Within DFT-r2SCAN, MnCdTe₂ [P3m1, trigonal] (remark: not the ground state) is found to have a magnetization M of 1.25 Bohr magnetons per atom.
Within DFT-PBEsol, a (0 0 1) slab of WZnO₄ [P2/c, monoclinic] (d_slab = 7.5 Å) (remark: doubtful: it includes the strain energy of another functional's geometry) is found to have a surface energy per unit area of 1.32 J/m^2.
Within DFT-PBEsol, Br substituting for Te in PtSeTe [P3m1] (1 in 9) is found to have an a of 3.906 Å, a unit-cell edge length c of 4.946 Å, a ⟨d⟩ from the doped site to its 3 NNs of 2.649 Å and a relative change in volume per atom of -0.243 %.
Within rev-vdW-DF2, the (010) surface of WMo2 [Fmmm] (6.7 Å film) (remark: doubtful: it includes the strain energy of another functional's geometry) is found to have a surface energy per unit area of 3.32 J/m^2.
Si₄Ge₃Sn [Pm, monoclinic] was studied in DFT-PBEsol, where its theoretical bandgap energy equals 0.00 eV.
Within DFT-PBEsol, a neutral In vacancy in Cu₃InO₂ [R3̄m, rhombohedral] (24-atom host supercell) is found to have a max. displacement of host atoms of 0.108 Å.
A sheet of WSTe [R3m, rhombohedral] (1L) was studied in PBE+D3(BJ) (remark: doubtful), where its electron affinity (EA) equals 4.40 eV.
Within DFT-PBE, Bi substituting for Sn in Ge7Sn [P3m1] (1 in 4) (remark: doubtful: it includes the strain energy of another functional's geometry) is found to have a substitutional energy of 0.65 eV.
Within DFT-PBEsol, NbHfV2O8 [C222] (remark: doubtful: the cell and its end members may not have kept one structure) is found to have an alloy formation enthalpy from the C222 parent compounds NbHf₃O₈ and NbV₃O₈ of -0.319 meV atom⁻¹.
Within HSE06@PBE, NbTaNa₂O₆ [R3, rhombohedral] is found to have a theoretical bandgap energy of 4.56 eV.
Within DFT-r2SCAN, a (1 1 0) slab of β′-CdAg (d_slab = 7.0 Å) is found to have a vacuum work function of 4.33 eV.
Sn replacing In in Al₂GaInO₆ [Cm, monoclinic] (substitution level 1/4) was studied in DFT-PBEsol, where its substitutional energy equals 1.27 eV.
Within DFT-PBEsol, a (1 0 0) slab of NiCoHfSi₂ [I4̄m2, tetragonal] (d_slab = 7.4 Å) is found to have a theoretical bandgap energy of 0.00 eV.
Within DFT-PBEsol, a neutral O vacancy in rutile TiO₂ (24-atom host supercell) (remark: doubtful: the moment doesn't fit the electron count, so bands are partly filled on this k-mesh) is found to have a total spin moment ms of the cell of 1.573 μB and a maximum spin magnetic moment on a single atom of 0.268 μB.
A (0 1 0) slab of GaPtCa [Pnma, orthorhombic] (d_slab = 6.6 Å) was studied in PET-OMat-S (machine-learned potential), where its surface energy per unit area equals 0.88 J/m^2.
Within PBE0, a neutral O interstitial in NaLi3S2 [Fd-3m] (24-atom cell) is found to have a theoretical max. energy gap near EF of 3.197 eV, a theoretical energy gap between occupied and unoccupied states of 0.697 eV, a total spin moment ms of the cell of 2 μB and a maximum spin magnetic moment on a single atom of 0.362 μB.